Computed values

Crystal & Case & Functional & Remark & Result \\
\hline
nitrogen substituting for oxygen in amorphous indium gallium oxide with In:Ga = 1:2 & on a fourfold-coordinated O site with Ga (1.89, 2.10 Å) and In (2.21, 2.24 Å) neighbors in the defect-free host & HSE06 (relaxed in HSE06) & a learned potential made the glass; not checked against measurements, and a related check on crystals missed; one site in one model & reaction energy for filling the oxygen vacancy with ½N$_2$ (charge state 0 → -1, Fermi level at the CBM, negative if favorable) -0.23 eV; reaction energy for filling the oxygen vacancy with ½N$_2$ (charge state +2 → -1, Fermi level at the CBM, negative if favorable) 0.06 eV \\
gas-phase dissociation Nb(OMe)2⁻ → Nb(OMe)⁻ + OCH3 & - & ωB97M-V//ωB97X-D3(BJ) & not checked against measurements & dissociation energy at 0 K 4.99 eV \\
reaction Al(C2H5)(dmap)* → Al(C2H5)* + dmap* on Al/Ni-terminated NiAl(110) & dmap: 1-dimethylamino-2-propoxide & harmonic transition-state theory on optB88-vdW//rev-vdW-DF2 & the same calculation in rev-vdW-DF2 missed its lab check on barriers; DFT didn't follow the whole path & log10 of the rate constant of the forward reaction in s⁻¹ at 200 °C 1.5; log10 of the rate constant of the forward reaction in s⁻¹ at 300 °C 3.5; log10 of the rate constant of the forward reaction in s⁻¹ at 400 °C 4.9; log10 k$_b$ (s⁻¹ per site, unit coverages) at 300 °C 9.8 \\
gaseous TaF3Cl2⁻ & doublet, anion of: dichlorotrifluorotantalum & ωB97X-D3(BJ) & - & shortest Ta–F bond length (central atom to ligand) 1.892 Å; longest centre–ligand distance r$_{max}$(Ta–F) 1.912 Å; tantalum–chlorine distance (centre to ligand) 2.432 Å; chlorine–tantalum–chlorine angle 177 deg; Cl-Ta-F bond angle (min.) 88 deg; largest angle subtended at Ta by Cl and F 91 deg \\
amorphous SiO$_2$ film surface with an areal OH density of 4.1/nm² & (cyclopentadienyl)trimethoxohafnium adsorbed on a full inhibitor layer of (dimethylamino)trimethylsilane (bound by SiMe3(NMe2) + H* → SiC3H9* + C2H7N; 2.8 per nm²), surface cell area 1.45 nm² & optB88-vdW//r2SCAN+rVV10 & not checked against measurements; one patch of a glass that a learned potential made; the slab has a lower form & E$_{ads}$ of the molecule (negative = bound) -0.97 eV \\
gaseous Zn(NHtBu)2 & - & PBE0-D3(BJ) & - & dipole moment 0.46 D; HOMO energy level -6.06 eV; calculated energy difference between the LUMO and the HOMO 5.60 eV; vibrational zero-point energy 722.0 kJ mol⁻¹; standard-state entropy at 298 K 515 J/(mol K); wavenumber of the strongest IR-active mode in the harmonic approximation 1258 cm⁻¹ \\
F at the coincidence interface of Cu(111) with Ta-terminated WC-type TaN(0001) & one solute atom per 0.66 nm², matched at 4:3 surface cells, rotated by 30°, TaN strained by -0.6% and -0.6% & RPBE & not checked against measurements; an idealized interface, with no sites tried inside the TaN; the two sides sheared, so it depends on the coverage & E$_{seg}$ at the most favorable segregation site, relative to a substitutional site in bulk Cu (negative if bound) -0.80 eV \\
pair of neutral Mo and Sn atoms in vacuum & most stable electronic state found within the spin-unrestricted approach & scalar-relativistic Hartree-Fock & unlike r2SCAN's & N↑ − N↓ at 1.3 Å separation 2 \\
bare Rh(111) slab & O atom (in C10H10Co2O4; bonded to C, and to Rh of the surface) of reacted dicobalt hexacarbonyl tert-butylacetylene (split into C10H10Co2O4 (on Rh) and 2 × CO (on Rh)), surface coverage 1.01 nm⁻² & PBEsol ΔSCF on r2SCAN+rVV10 geometries & its lab check passed, but had no case like this; other products may be lower & Fermi-referenced O 1s XPS binding energy calibrated to a single measured peak 530.98 eV \\
the gas-phase reaction PdCp(allyl) + NH3 → Pd(allyl)(NH2) + CpH & - & transition-state theory on ωB97M-V//PBE0-D3(BJ) & not checked against measurements; the saddle lies below the separated products; the barrier from the reactants' complex may be much higher & lg(k′/s⁻¹) at 200 °C and 100 Pa coreactant partial pressure, pseudo-first-order -7.9; lg(k′/s⁻¹) at 300 °C and 100 Pa coreactant partial pressure, pseudo-first-order -6.1; lg(k′/s⁻¹) at 400 °C and 100 Pa coreactant partial pressure, pseudo-first-order -4.8 \\
AsOF⁺ formation from gas-phase AsO$_2$F (e⁻ + AsO$_2$F → AsOF⁺ + O + 2e⁻) & - & CCSD(T)//ωB97X-D3(BJ) & not checked against measurements & minimum energy thermochemically required for the reaction at 0 K 14.19 eV \\
reaction Ti(N(CH3)2)3(Cp)* + H* → Ti(N(CH3)2)3* + CpH* on Al-terminated Al3Ti(110) & - & rev-vdW-DF2 & this method missed its lab check; only an estimate, as no saddle converged & activation barrier with respect to the separately adsorbed reactants 1.80 eV \\
exchange reaction MoO$_2$Cl$_2$(g) + Al(CH$_3$)$_3$(g) → MoO$_2$(CH$_3$)Cl(g) + Al(CH$_3$)$_2$Cl(g) & - & CCSD(T)//ωB97X-D3(BJ) & not checked against measurements & ΔH$_{rxn}$ at 298 K -52.5 kJ mol⁻¹ \\
amorphous oxide with a metal composition of In:Ga:Zn = 3:1:1 & O atom (bonded to 3 In; 3.22 Å from the defect) at an O vacancy holding one H (charge -1; as H on metal; the missing O was bonded to 2 In and 1 Ga; nearest metals Ga at 1.9 Å, In at 2.2 Å, In at 2.5 Å, In at 3.5 Å and In at 3.7 Å) & DFT (r2SCAN) & not checked against measurements; a learned potential made the glass; it may ionize in a larger cell; metals trap two of the electrons, and in HSE06 such forms are almost never as stable as charge +1; without the cell's charged background, about 0.2 eV higher per unit of positive charge; with the core hole its sign may differ & O 1s binding energy shift in the initial-state approximation, relative to the O mean in the pristine film -0.25 eV; initial-state O 1s core-level shift (CLS) from the same atom's binding energy in the pristine structure -0.23 eV \\
protonation of adsorbed acac by HCOOH* to form Hacac* and HCOO* on Ni(111) & Hacac: acetylacetone (enol), acac: acetylacetonate & r2SCAN+rVV10//rev-vdW-DF2 & not checked against measurements & reaction energy at infinite separation of the adsorbed species -0.29 eV \\
lone Pb atom on a substrate-free pristine 1T-HfS$_2$ single layer & adsorption configuration, supercell of 48 atoms excluding the adatom & r2SCAN+rVV10 & the spin state depends on the k-mesh & highest occupied molecular orbital (HOMO) energy with respect to the vacuum on the atom's side of the sheet -4.42 eV; absolute LUMO level on the vacuum scale, atom side -4.32 eV \\
the aqueous cleavage of the Si-O bond of Si(OSiH3)3-OH (a cluster model of SiO2) by F⁻ with NH4⁺ & 3 further explicit waters, etchant at 1 mol/L, its parts already together, an alternative to the lowest path found, associative path & ωB97M-V/C-PCM//B3LYP-D4 & this method missed its lab check & ΔG‡(25 °C, largest rise from reactants or any earlier minimum) 68.3 kJ mol⁻¹ \\
vapor-phase conversion of TaF5 to Ta(CH3N(CH3)NH)F4 by protonolysis with (CH3)2NNH2 (byproduct HF) & - & ωB97X-D3(BJ) & - & R_Ta–F (reacting bond in reactant 1) 1.85 Å; Mayer bond order (MBO) of the reactive Ta–F bond in the first reactant 1.07; Hirshfeld stockholder charge of the first reactant's tantalum atom 1.04 e; length of the hydrogen–nitrogen bond that reacts in the second reactant 1.01 Å; H–N Mayer bond order in the second reactant (reacting bond) 0.99 \\
GeCl$_2$(OSiH$_3$)⁺ formation from gas-phase GeCl$_3$(OSiH$_3$) (e⁻ + GeCl$_3$(OSiH$_3$) → GeCl$_2$(OSiH$_3$)⁺ + Cl + 2e⁻) & - & B2GP-PLYP-D3(BJ)//ωB97X-D3(BJ) & not checked against measurements & minimum energy thermochemically required for the reaction at 0 K 11.90 eV \\
the gas-phase silylation CuCl + Si2Cl6 → Cu(SiCl3) + SiCl4 & - & transition-state theory with Eckart tunneling on ωB97M-V//ωB97X-D3(BJ) & not checked against measurements; overstated, as the saddle lies below the reactants & log₁₀ of the rate coefficient in cm³ molecule⁻¹ s⁻¹ at 100 °C in the high-pressure limit -14.5; log₁₀ of the rate coefficient in cm³ molecule⁻¹ s⁻¹ at 200 °C in the high-pressure limit -14.4; log₁₀ of the rate coefficient in cm³ molecule⁻¹ s⁻¹ at 300 °C in the high-pressure limit -14.3; log₁₀ of the rate coefficient in cm³ molecule⁻¹ s⁻¹ at 400 °C in the high-pressure limit -14.2 \\
an isolated pair of neutral Co and Sb atoms & lowest electronic state found, spin-unrestricted & scalar-relativistic PBE0 & unlike r2SCAN's & N↑ − N↓ at 1.4 Å separation 4; N↑ − N↓ at 1.5 Å separation 4 \\
hydrogenated amorphous silicon nitride (SiN:H) with 20% H (modelled as Si44N62H26) & one NO molecule, at one cell's lowest site, centred 1.69 Å from the nearest atom of the undisturbed glass, closest contact N to N 2.11 Å & PBE0-D3(BJ) on r2SCAN+rVV10 geometries & not checked against measurements; the glass is a bond-switching model; the search can miss sites where the gas takes an electron or reacts & gas insertion energy E$_{ins}$ (w.r.t. the free gas, negative for binding) 0.29 eV \\
a shorted capacitor of polar (Pca21) Hf0.5Zr0.5O2 (001) between V-ended VN(111) electrodes & 8 cation planes thick, ordered alloy, rock-salt VN strained to fit the film, abrupt single-domain model, polarization counted from cubic fluorite & PBEsol on r2SCAN+rVV10 geometries & the same calculation in HSE06 missed its lab check & electron Schottky barrier height with polarization pointing away from the interface 1.05 eV; electron injection barrier at the electrode to which the polarization points 1.35 eV; Φ$_p$ (P pointing away from the interface) 3.00 eV; E$_F$ − E$_V$ at the interface that the polarisation points towards 2.70 eV \\
aqueous [WO3(O2)]²⁻ & roughly trigonal bipyramidal, singlet, ligand bound by 2 O; ligand, in any protonation state: peroxide & ωB97M-V/SMD//B3LYP-D4 with no outer waters & - & lowest Wiberg bond order from W to the ligand's O 0.50; highest Wiberg bond order from W to the ligand's O 0.58; lowest Wiberg bond index (WBI) among the tungsten–oxo bonds 1.33; largest Wiberg bond order between W and an oxo ligand 1.40 \\